Simulation summary

Au3 Ba2 Sr2 (Cmcm, no. 63) was studied in DFT (r2SCAN), where its calculated band gap equals 0.0 eV.